Computed values

Li2VSe2 [P-4m2], +6.75% shear strain between [001] and [100] by LDA → magnetization M 0.59 μB per atom
SnSe, 2D sheet, +2% equibiaxial in-plane strain by GGA-PBE (remark: doubtful) → maximum first-shell bond length around selenium 3.390 Å
Fe2CuNi5 [Pmmm], (001)-plane biaxial strain: +1% by MACE-MPA-0 (machine-learned potential) → energy relative to the unstrained structure 1.781 meV per atom, half-trace of the in-plane stress tensor (compression negative) 2.458 GPa
Al3InAs4 [P-43m], uniaxial strain ε = +1% along [110] by GGA-PBE → calculated Eg^dir 1.086 eV